Computed values

crystal	space group	system	method	remark	result
CoNiIrSi6	Imm2, #44	-	LDA	doubtful: it includes the strain energy of another functional's geometry	energy of mixing from CoNi2Si6 and CoIr2Si6 in the Immm structure -7.667 meV/atom
(110)-oriented RhPtPb4 surface	Cmme, #67	7.6 Å thick film	GGA-PBE	-	surface energy 0.57 J/m²